DFT results

formula	space group	system	functional	remark	result
bare Ir(111)	-	ordered monolayer of the phosphonic acid C6H7O3P (R-PO(OH)2 → RPO3* + H2, R = phenyl), 4.49 molecules per nm², 2 per cell	r2SCAN+rVV10 on rev-vdW-DF2 geometries	not checked against measurements; a thicker slab probably binds a little more strongly	reaction energy per molecule (from the uncoated surface and the gas, negative if favourable) -1.54 eV
cubic Y2O3	Ia-3, cubic	H_i-Al_Y, charge +2, spin 1/2, on the Y site with 6 O at a mean 2.28 Å, about C1 symmetry, nucleus: Y with 6 O at 2.19 to 2.41 Å, 2.32 Å from the atom with the most spin	DD-PBE0 on HSE06 geometries	the isotropic part lacks core polarization	isotropic ⁸⁹Y hyperfine coupling a 5.53 MHz; axial ⁸⁹Y hyperfine coupling b (A∥ = a + 2b) 0.23 MHz
product adduct in the gas-phase ligand-exchange reaction of TaH2F3 with AlH3 to give TaH3F2 and AlH2F	-	spin multiplicity 1	PBE0-D3(BJ)//ωB97X-D3(BJ)	not checked against measurements	enthalpy at 298 K relative to the separated reactants -153.5 kJ/mol
clean MgO(100) surface	-	ordered monolayer of the alcohol C18H38O (R-OH → RO* + H*, R = octadecyl, H* on a surface anion), 2-molecule cell, 3.25 molecules/nm²	rev-vdW-DF2	this kind of calculation missed its lab check; protons moved, so the layer isn't quite the equation's product	monolayer thickness (from the uncoated surface's top atom to the molecules', not counting H) 15.1 Å
orthorhombic Sb2Se3	Pnma, orthorhombic	P_i	DD-RSH-CAM	a lower state may be missing; this method missed its lab check	transition level above valence band (+3/+1) 0.74 eV; transition level below conduction band (+3/+1) 0.64 eV; transition level above valence band (+1/-1) 0.74 eV; transition level below conduction band (+1/-1) 0.63 eV
wurtzite AlN	P63mc	Y on Al's site next to a vacancy of Al, charge 0, spin 3/2, about Cs symmetry, nucleus: Al with 4 N at 1.87 to 1.88 Å, 1.88 Å from the atom with the most spin, mean of 2 alike	r2SCAN on HSE06 geometries	the isotropic part lacks core polarization	isotropic ²⁷Al hyperfine coupling a -9.55 MHz; axial ²⁷Al hyperfine coupling b (A∥ = a + 2b) 0.30 MHz
a regular Al-O bond near the interface of Al2O3 on In0.5Ga0.5As(110)	-	1.8 Å into the amorphous Al2O3 from interface 1, the upper (110) face of In0.5Ga0.5As against Al2O3, total charge 0, reaction: Al-O + H2 → Al-H + H-O	HSE06 hybrid DFT	one path at one site in one model; may include a change elsewhere in the stack; not checked against measurements	energy of the initial state relative to the neutral site alone and H2 in the gas 0.37 eV; energy of the transition state relative to the neutral site alone and H2 in the gas 1.08 eV; energy of the final state relative to the neutral site alone and H2 in the gas 0.96 eV
monoclinic HfO2	P21/c	W on Hf's site next to a vacancy of O, charge +1, spin 1/2, on the O site with 4 Hf at a mean 2.20 Å, about C1 symmetry, nucleus: Hf with 7 O at 2.04 to 2.23 Å, 3.38 Å from the atom with the most spin	PBEsol on HSE06 geometries	hardly checked against measurements for such a metal; the isotropic part lacks core polarization	isotropic ¹⁷⁷Hf hyperfine coupling a 28.1 MHz; axial ¹⁷⁷Hf hyperfine coupling b (A∥ = a + 2b) 0.74 MHz